Simulation summary

## C2H2 adsorption complex on OH-covered amorphous SiO2, with 4.1 OH groups/nm², coverage 0.69 per nm², reacted: 1 of its C on 1 O, 1 of its C on 1 Si, inserted into a surface bond, and in the surface 1 Si-O bond opened
rev-vdW-DF2//r2SCAN+rVV10 results
remark: the same calculation in r2SCAN+rVV10 missed its lab check; one small patch, and a learned potential made the glass; the surface is metastable, as it has a lower form; other products may be lower
reactive adsorption energy relative to the gas-phase molecule (negative = exothermic): -1.31 eV